Calculations on a C atom (in C6H18N3Zr; bonded to 3 H and N; one of 2 alike) of the adsorbed product of the step N-Zr(NEtMe)3* + NH3 → N-Zr(NH2)(NEtMe)2* + HNEtMe (earlier: Zr(NEtMe)4 binds at N-H and loses NEtMe as HNEtMe) on NH2/NH-terminated β-Si3N4(0001) with 6.0 NH2 nm⁻² and 6.0 NH nm⁻² (adsorption density 0.67 nm⁻²) with r2SCAN ΔSCF on r2SCAN+rVV10 geometries (remark: its lab check passed, but had no case like this; the product may have lower forms) yield an EB(C 1s) (adsorbate-free surface E_vac = 0, calibrated to one experimental line) of 289.24 eV.
With r2SCAN ΔSCF on r2SCAN+rVV10 geometries, we obtain for a C atom (bonded to 3 H and C; one of 8 alike) of intact adsorbed Hf(OiPr)4 on amorphous Al2O3 with a surface OH density of 7.2 nm⁻² (adsorption density 0.45 nm⁻²) (remark: its lab check passed, but had no case like this; one small patch, and a learned potential made the glass; the surface is metastable, as it has a lower form) an EB(C 1s) (adsorbate-free surface E_vac = 0, calibrated to one experimental line) of 289.44 eV.
With PBEsol ΔSCF on r2SCAN+rVV10 geometries, we obtain for a C atom (in C8H18HfO2; bonded to 3 H and C; one of 6 alike) of the adsorbed product of the step O-H* + O-Hf(OtBu)3* → (O)2Hf(OtBu)2* + tBuOH (earlier: Hf(OtBu)4 binds at O-H and loses OtBu as tBuOH) on hydroxylated monoclinic HfO2(-111), with 2.3 terminal OH and 2.3 bridging OH per nm² (coverage 0.76 per nm²) (remark: its lab check passed, but had no case like this; the product may have lower forms) an EB(C 1s) (adsorbate-free surface E_vac = 0, calibrated to one experimental line) of 289.62 eV.
Calculations on a C atom (in C7H9MgO3; bonded to H, O and 2 C) of the adsorbed product of the step O-Mg(EtCp)* + O3 → O-Mg(EtCpO3)* (earlier: Mg(EtCp)2 binds at O-H and loses EtCp as EtCpH) on SiO2(101) (α-cristobalite, single SiOH: 4.9 nm⁻²) (adsorption density 0.61 nm⁻²) with PBEsol ΔSCF on r2SCAN+rVV10 geometries (remark: its lab check passed, but had no case like this; the product may have lower forms) yield an EB(C 1s) (adsorbate-free surface E_vac = 0, calibrated to one experimental line) of 291.25 eV.